Within r²SCAN+rVV10, the reaction O-H* + Si2Cl6 + NH3 → O-Si(SiCl3)Cl2* + NH3·HCl (first ligand exchange; SiCl3 = trichlorosilyl) on α-cristobalite SiO2(101) with 4.9 single silanols per nm² (1.63 nm² cell) is found to have a zero-point correction to the co-adsorption energy of both molecules before reaction of 0.10 eV.